Simulation summary

Calculations on orthorhombic ZrNiTe2 (Pmna) with DFT-r2SCAN yield a formation energy of -0.8 eV per atom. With DFT-r2SCAN, we obtain for orthorhombic Ti2MnO5 (Cmcm) a formation energy of -3.0 eV per atom.